| formula | theory | remark | result |
|---|---|---|---|
| Al₂₄Si₁₆O₄₃.₈N₁₆.₂ glass | r2SCAN+rVV10 | a learned potential made the glass | harmonic phonon specific heat at 100 K 0.214 J/g·K; harmonic phonon specific heat at 150 K 0.379 J/g·K; harmonic phonon specific heat at 200 K 0.526 J/g·K; harmonic phonon specific heat at 250 K 0.650 J/g·K; harmonic phonon specific heat at 300 K 0.751 J/g·K; harmonic phonon specific heat at 400 K 0.898 J/g·K |
| Hf-Si-Al-O glass (cation ratio Hf:Si:Al = 85:10:5) | r2SCAN+rVV10 | a learned potential made the glass | harmonic phonon specific heat at 500 K 0.348 J/g·K; harmonic phonon specific heat at 600 K 0.361 J/g·K |